orthorhombic PdAuSn8 (space group No. 21) / DFT-PBE / bulk elastic modulus 54 GPa
rhombohedral MoCu (space group No. 166) / DFT-PBEsol / V/N 13.6 Å^3/atom
hexagonal Y3TiO6 (space group No. 189), (0001) in-plane biaxial strain of -1% / HSE03 / calculated band-gap energy 0.00 eV
orthorhombic HfTi2VO8 (space group No. 65) / DFT (r2SCAN) (remark: doubtful) / N(E) within ~0.4 eV of EF 0.229 states/eV per atom / spin polarization near the Fermi level 99.67 %
orthorhombic ordered Zr0.25Hf0.75O2 (space group No. 71) / DFT (r2SCAN) / V/N 12.5 Å^3/atom
tetragonal CdSnGe2O4 (space group No. 99) / rev-vdW-DF2 / V/N 15.2 Å^3/atom
tetragonal Ta3W2Al5 (space group No. 123) / revTPSS / calculated band-gap energy 0.00 eV
MnI2 (space group C2/m), +1.6% uniaxial strain along [010] / DFT (LDA) / V/N 31.1 Å^3/atom
PdIr3SiGe3 (space group Pm) / DFT (LDA) (remark: doubtful: it includes the strain energy of another functional's geometry) / enthalpy of formation -0.48 eV/atom
orthorhombic In3Na5O4 (space group No. 25), uniaxial strain ε = -1% along [010] / DFT (r2SCAN) / N(E) within ~0.4 eV of EF 0.113 states/eV per atom
orthorhombic TiPdSi2 (space group No. 26) / DFT-PBEsol / V/N 14.5 Å^3/atom
cubic perovskite lead hafnate / DFT-PBEsol (remark: doubtful) / directionally averaged hole effective mass (harmonic mean) 1.614 m₀